HSE run on cubic antiperovskite AsMg₃N finished: calculated minimum direct band gap = 2.31 eV, D_calc = 3.62 g/cm3, decomposition energy (negative if stable) = -50 meV atom⁻¹
HSE run on BiO₄Sc (C2/c) finished: calculated minimum direct band gap = 2.33 eV
r2SCANh run on vanadium monoxide (Pmmn) finished: calculated minimum direct band gap = 3.24 eV, D_calc = 5.66 g/cm3 [expt.: VO (rock-salt, Fm-3m): density = 5.758 g/cm³ (287 K)]
HSE run on As₂BaK₂Mg (Pmc2₁) finished: calculated minimum direct band gap = 1.14 eV